DFT results

formula & space group & case & functional & remark & result \\
\hline
indium gallium zinc oxide (InGaZnO$_{4}$) & #10 & Ga vacancy next to Hf substituting for In (VGa–HfIn), Ga and Zn ordered in rows, charge -2, on the In site with 6 O at 2.15 to 2.21 Å, atom: O with 1 Hf at 1.97 Å and 2 In at 2.12 to 2.15 Å, 2.0 Å from the defect & HSE06 ΔSCF on r2SCAN geometries & such values missed their lab check & O 1s binding energy shift with respect to the corresponding site in the pristine bulk -1.27 eV; O 1s core-level shift with respect to the site-averaged pristine bulk value -1.37 eV \\
amorphous In$_{2}$O$_{3}$ & - & O atom (neighbours In at 2.09 Å (which has 6 O), In at 2.15 Å (6 O), In at 2.18 Å (6 O), In at 2.32 Å (6 O)), pristine structure from quench run 2 & HSE06 ΔSCF on r2SCAN geometries & not checked against measurements; a learned potential made the glass & O 1s binding energy relative to the average for oxygen in the defect-free film 0.00 eV \\
monoclinic HfO2 & P21/c & N on O's site next to interstitial H, charge 0, on the O site with 3 Hf at 2.04 to 2.14 Å, atom: O with 4 Hf at 2.12 to 2.28 Å and 1 N at 2.58 Å, 2.6 Å from the defect & PBEsol ΔSCF on r2SCAN geometries & such values missed their lab check & O 1s binding energy shift with respect to the corresponding site in the pristine bulk -0.15 eV; O 1s core-level shift with respect to the site-averaged pristine bulk value 0.09 eV \\
amorphous In-Ga-O with In:Ga = 3:1 & - & O atom (neighbours In at 2.09 Å (which has 6 O), In at 2.09 Å (6 O), In at 2.19 Å (6 O); 2.58 Å from the defect) at interstitial H (charge -1; as H on metal; nearest metals Ga at 1.5 Å, In at 2.3 Å, In at 2.5 Å, In at 3.3 Å and Ga at 3.4 Å) & LAK ΔSCF on r2SCAN geometries & not checked against measurements; a learned potential made the glass; usually not the lowest form at this charge; includes a lasting rearrangement of the glass; without the cell's charged background, about 0.2 eV higher per unit of positive charge & O 1s binding energy relative to the average for oxygen in the defect-free film -1.03 eV \\
amorphous In-Ga-Zn oxide (In:Ga:Zn = 3:1:1) & - & O atom (neighbours Zn at 1.95 Å (which has 4 O), Zn at 1.96 Å (4 O), Zn at 1.97 Å (4 O), In at 2.11 Å (6 O); 2.91 Å from the defect) at an O vacancy holding one H (charge +1; as H on metal; the missing O was bonded to 2 In and 2 Zn; nearest metals Zn at 1.8 Å, In at 2.2 Å, Zn at 2.6 Å, In at 3.1 Å and Ga at 3.1 Å) & LAK ΔSCF on r2SCAN geometries & not checked against measurements; a learned potential made the glass; without the cell's charged background, about 0.2 eV higher per unit of positive charge & O 1s binding energy relative to the average for oxygen in the defect-free film 0.12 eV \\
HfO$_{2}$ on In$_{3}$GaZn$_{2}$O$_{8}$ (both amorphous) & - & O atom (bonded to 4 Hf at 2.09 to 2.51 Å; 1.9 Å into the amorphous HfO2 from the interface) in a stack & r2SCAN ΔSCF on HSE06 geometries & atoms' shifts narrowly missed their lab check; one small model of the interface; includes this model's interface dipole & ΔBE(O 1s) vs. the amorphous In$_{3}$GaZn$_{2}$O$_{8}$ interior mean -0.04 eV \\
amorphous HfO$_{2}$ on single-layer MoS$_{2}$ & - & O atom (bonded to 4 Hf at 2.06 to 2.44 Å; 4.2 Å from the defect's centre; 4.0 Å into the amorphous HfO2 from the interface) at an O vacancy (charge +2; 6.1 Å into the amorphous HfO2 from the interface) in a stack & r2SCAN ΔSCF on HSE06+D3(BJ) geometries & atoms' shifts narrowly missed their lab check; one small model of the interface; includes a wider rearrangement of the stack & O 1s BE shift vs. the same atom without the defect 0.86 eV \\
wurtzite ZnO & P63mc & F on O's site next to Li on Zn's site, charge 0, atom: O with 1 Li at 1.93 Å and 3 Zn at 1.93 to 1.94 Å, 1.9 Å from the defect & PBEsol ΔSCF on r2SCAN geometries & such values missed their lab check & E$_{B}$(O 1s) − E$_{B}$(O 1s, perfect crystal) -0.55 eV \\
α-cristobalite SiO$_{2}$(101) surface with 4.9 single silanol groups per nm² & - & O atom (in Cl3H2HfO3Zr; bonded to H, Zr and Hf) of the adsorbed product of the step Zr-O-H* + HfCl4 → Zr-O-HfCl3* + HCl (earlier: ZrCl4 binds at O-H and loses Cl as HCl, then H2O replaces the grafted group's Cl with OH, releasing HCl (three times)), surface concentration Γ = 0.61 nm⁻² & HSE06 ΔSCF on r2SCAN+rVV10 geometries & not checked against measurements; the product may have lower forms & XPS chemical shift of O 1s vs. O bonded to 2 H in H$_{2}$O(g) -1.40 eV \\
amorphous Al$_{2}$O$_{3}$ layer on beta-Ga$_{2}$O$_{3}$($\bar{2}$01) & - & O atom (bonded to 3 Al at 1.74 to 1.90 Å; 2.6 Å from the defect's centre; 4.7 Å into the amorphous Al2O3 from the interface) at an O vacancy (charge +2; 5.4 Å into the amorphous Al2O3 from the interface) in a stack & PBEsol ΔSCF on HSE06 geometries & atoms' shifts narrowly missed their lab check; one small model of the interface; the glass has partly ordered; includes a wider rearrangement of the stack; atoms move off their sites; includes this model's interface dipole & core-level O 1s binding-energy shift (relative to the mean line inside the β-Ga2O3 without the defect) 0.63 eV; initial-state part of the O 1s shift (relative to the mean line inside the β-Ga2O3 without the defect) -0.50 eV; final-state (screening) part of the O 1s shift (relative to the mean line inside the β-Ga2O3 without the defect) 1.13 eV \\
amorphous In-Ga-Zn oxide (In:Ga:Zn = 2:3:1) & - & O atom (of a hydroxyl; neighbours Ga at 1.90 Å (which has 4 O), Ga at 1.98 Å (3 O); H at 1.003 Å; 1.0 Å from the defect) at interstitial H (charge -1; as a hydroxyl; nearest metals Ga at 2.5 Å, Ga at 2.7 Å, In at 2.8 Å, In at 3.0 Å and Ga at 3.2 Å) & HSE06 ΔSCF on r2SCAN geometries & a learned potential made the glass; it may ionize in a larger cell; metals trap two of the electrons, and in HSE06 such forms are almost never as stable as charge +1; without the cell's charged background, about 0.2 eV higher per unit of positive charge & O 1s binding energy relative to the average for oxygen in the defect-free film 0.70 eV \\
SiO2 on the polar faces of 4H-SiC (model 4) & - & O atom (bonded to 1 H at 1.01 Å and 2 Si at 1.76 to 1.77 Å; 3.2 Å from the defect's centre; 0.9 Å into the amorphous SiO2 from the interface at the Si face (0001) of 4H-SiC) at a regular C-C bond (charge +2; 1.2 Å into the 4H-SiC from the interface at the Si face (0001) of 4H-SiC) in a stack & r2SCAN ΔSCF on HSE06 geometries & atoms' shifts narrowly missed their lab check; one small model of the interface; a bond of the stack has broken & ΔE$_{B}$(O 1s) referenced to the average line position inside the a-SiO$_{2}$ layer without the defect 2.58 eV \\
HfO$_{2}$/Si(001) & - & O atom (bonded to 1 Si at 1.66 Å and 2 Hf at 2.17 to 2.48 Å; 1.0 Å into the amorphous HfO2 from the interface) in a stack & HSE06 ΔSCF & atoms' shifts narrowly missed their lab check; one small model of the interface & ΔBE(O 1s) vs. the amorphous HfO$_{2}$ interior mean 0.78 eV \\
amorphous In-Ga oxide (In:Ga = 2:1) & - & O atom (of a hydroxyl; neighbours In at 2.11 Å (which has 5 O), In at 2.25 Å (5 O), In at 2.31 Å (6 O); H at 0.989 Å; 0.99 Å from the defect) at interstitial H (charge +1; as a hydroxyl; nearest metals In at 2.5 Å, In at 2.6 Å, Ga at 2.6 Å, In at 2.6 Å and In at 2.7 Å) & LAK ΔSCF on r2SCAN geometries & a learned potential made the glass; without the cell's charged background, about 0.2 eV higher per unit of positive charge & O 1s binding energy relative to the average for oxygen in the defect-free film 2.02 eV \\
amorphous Ga-Zn-O with Ga:Zn = 1:1 & - & O atom (neighbours Ga at 1.87 Å (which has 4 O), Ga at 1.89 Å (4 O), Zn at 1.90 Å (4 O); 2.84 Å from the defect) at an O vacancy holding one H (charge +1; as H on metal; the missing O was bonded to 3 Ga; nearest metals Ga at 1.7 Å, Ga at 2.0 Å, Ga at 2.7 Å, Zn at 3.2 Å and Zn at 3.2 Å) & LAK ΔSCF on r2SCAN geometries & not checked against measurements; a learned potential made the glass; without the cell's charged background, about 0.2 eV higher per unit of positive charge & O 1s binding energy relative to the average for oxygen in the defect-free film 0.08 eV \\
model 2 of an amorphous SiO$_{2}$ film on amorphous InGaZnO$_{4}$ & - & O atom (bonded to 2 Si at 1.59 to 1.62 Å with an angle of 133°; 4.9 Å from the defect's centre; 4.7 Å into the amorphous SiO2 from the interface) at an O vacancy (charge 0; 4.4 Å into the amorphous SiO2 from the interface) in a stack & HSE06 ΔSCF & atoms' shifts narrowly missed their lab check; one small model of the interface; includes this model's interface dipole & ΔE$_{B}$(O 1s) referenced to the average line position inside the a-InGaZnO$_{4}$ layer without the defect 2.04 eV \\